- Tl6AsPO8 (space group P3): DFT-LDA (remark: doubtful: it includes the strain energy of another functional's geometry) mixing enthalpy with respect to P63 Tl3PO4 and P63 Tl3AsO4 -0.062 meV/atom
- MoTiSiC3 (space group P3m1): r²SCAN lowest zone-center optical phonon frequency (negative if imaginary) 80.59 1/cm
- CdTi2 (space group I4/mmm): LDA+SOC (remark: doubtful: it includes the strain energy of another functional's geometry) heat of formation -0.09 eV per atom
- ordered In0.5Al0.5P0.75Sb0.25 (space group R3m), -1% equibiaxial strain in (11-20): HSE (remark: without LO-TO splitting) maximum zone-center phonon frequency (no LO-TO splitting) 449 1/cm
- ordered Ba3Mg0.5Zn0.5Se4 (space group R32): SG4 lowest zone-center optical phonon frequency (negative if imaginary) 34.80 1/cm
- Ti2FeB6 (space group R-3m): PET-OMat-S (machine-learned potential) elastic stiffness coefficient c44 167.3 GPa, VRH Poisson's ratio 0.191, aggregate compressional wave velocity VP 10.07 km/s, polycrystalline transverse sound velocity 6.224 km/s, Debye temperature from elastic wave velocities 1009 K
- InLaS2 (space group R3m): PET-OMAD-S (machine-learned potential) mean atomic volume 27.3 A^3/atom
- SnCuAg2 (space group Imm2): WC DOS within ~0.2 eV of EF 0.255 states/eV per atom, average Fermi velocity 9.258 10⁵ m/s
- Li2CsSbBr6 (space group R-3): WC computed lowest direct bandgap 2.929 eV
- Si5C (space group I-4m2): r²SCAN DOS within ~0.2 eV of EF 0.033 states/eV per atom
- GaW3 (space group Pm-3n): GGA-PBEsol heat of formation 0.03 eV per atom
- Ga2ZnMgBa (space group I-4m2), uniaxial strain ε = +2% along [110]: HSE lowest zone-center optical phonon frequency (negative if imaginary) 82.28 1/cm